Simulation summary

formula, system, functional, remark, triplet-to-singlet electronic energy change [eV]
gaseous V(SMe)4⁻, "triplet, anion of: tetrakis(methanethiolato)vanadium", ωB97M-V//ωB97X-D3(BJ), "the singlet is spin-contaminated, so the true gap is probably about twice this", 0.43